AlBNAs in R3m, -2% biaxial strain in the (11-20) plane | MS2 | V/N: 11.9 Å3/atom
CaLaIn4 in Imm2, no. 44, under uniaxial strain of -2% in the [100] direction | r2SCAN+D3(BJ)-ATM | DOS within ~0.2 eV of E_F: 0.491 states/eV per atom | strain energy per atom: 2.655 meV atom⁻¹ | uniaxial stress (+ tensile, − compressive): -1.545 GPa
Ge4Si3C in P3m1, no. 156 | MS2 | V/N: 19.1 Å3/atom
Ti10CdIn in C2/m, no. 12 | GGA-PBEsol | DOS within ~0.4 eV of E_F: 1.324 states/eV per atom | Hill-averaged shear modulus G_H: 43.82 GPa | VRH-averaged elastic modulus E: 116.7 GPa | maximum phonon frequency at Γ (simulation cell): 256.4 cm^-1 | ΔE_mix vs. Cmmm Ti5In and Cmmm Ti5Cd: -2.339 meV atom⁻¹ | ν (Hill average): 0.331
HgCd2S2Se in R3m, on the lattice of HgMg2S2Se | HSE | mean nearest-neighbor separation: 2.513 angstrom | ⟨d_NN⟩ (Cd site, 4-fold coordination): 2.513 angstrom
MgZr2Ti in P4/mmm, no. 123 | r2SCAN-L | heat of formation: -0.01 eV/atom
Na2NiZnO4 in P2/m, no. 10, under uniaxial strain of +1.2% in the [100] direction | AM05 | DOS within ~0.2 eV of E_F: 0.387 states/eV per atom
Cu2HgSnSe2Te2 in Fmm2, no. 42 | optB88-vdW | Debye temperature Θ_D from the average sound velocity: 174.3 K